Calculated properties

With r2SCAN, we obtain for V2SiC (space group P63/mmc) a volume of 11.2 Å3/atom.
Calculations on Pb2RuLa5 (space group Pbam) with r2SCAN+rVV10 yield a theoretical density of 7.88 g cm⁻³, an E_compound − E_competing phases of -34 meV atom⁻¹, a cohesive energy Ec of 4.90 eV atom⁻¹ and an electronic density of states at the Fermi level N(EF) of 0.84 per eV per atom.